Simulation summary

When FeIr2Cd3 (space group P4/mmm) (on the lattice of FeIr2Al3) is calculated with r2SCAN, the net magnetic moment is 0.5 μB per atom.
We ran DD-PBE0 on CdBaOSe (space group P63mc) (+1.5% biaxial strain in the (0001) plane, other dimensions held) and found that its calculated smallest direct gap is 2.825 eV.
We ran HSE06 on ordered Cd0.125Zn0.875S0.625Se0.375 (space group P3m1) and found that its calculated smallest direct gap is 1.884 eV.
When PtPd3As8 (space group R-3) is calculated with PBEsol, the volume is 18 Å³ per atom.
We ran PBEsol on AlZn3Ni4 (space group I4/mmm) and found that its volume is 12 Å³ per atom.
When SrMg2Hf2O7 (space group I4/mmm) is calculated with r2SCAN, the mean electron effective mass is 0.53 electron masses.
We ran HSE06 on AlGa3Ca (space group I4mm) (on the lattice of BaGa3Al) and found that its density of states within about 0.2 eV of the Fermi level is 0.213 states/eV per atom.
We ran PBEsol on PbGa2MgN4 (space group I-42m) (on the lattice of MgGa2SnN4) and found that its calculated band gap is 0.7 eV.